Simulation summary

Q: What does GGA-PBE give for Er2Pt2Sn (space group P4/mbm) (remark: 4f moments left out)?
A: The magnetic moment per atom is 0.00 Bohr magnetons per atom.

Q: What does r2SCAN+rVV10 give for KZn4As3 (space group R3m)?
A: The D_calc is 5.03 g/cm³ and the cohesive energy is 2.45 eV/atom.

Q: What does r²SCAN give for Li2GeF6 (space group P-31m)?
A: The ΔHf is -2.95 eV/atom.

Q: What does the free ion's multiplets give for Ho2S3 (space group R-3c)?
A: The effective paramagnetic moment μ_eff of the isolated f-electron ion at 300 K is 10.5 μ_B.

Q: What does DD-r2SCANH with spin-orbit coupling give for RbAuI2 (space group I-42m)?
A: The computed energy band gap is 3.95 eV.

Task: estimate the GGA-PBEsol result for Mn2SnS4 (space group I-42m).
Answer: atomic volume 21.8 Å³ per atom

Q: What does r²SCAN give for KBaFe2O6 (space group P4/mmm)?
A: The total DOS at the Fermi energy is 0.30 per eV per atom.

Task: estimate the r²SCAN result for RbZr2N3 (space group P-3m1).
Answer: computed direct gap Eg^dir 2.44 eV